Task: estimate the DFT (r2SCAN) result for a Ga atom occupying an In lattice site (Ga_In) in wurtzite indium nitride in P63mc, hexagonal (charge-neutral).
Answer: interatomic separation r(Ga-N) for the 4 N atoms closest to Ga 2.00 Å and force constant k of the Ga–N stretch (4 nearest N atoms) 5.8 eV/Å²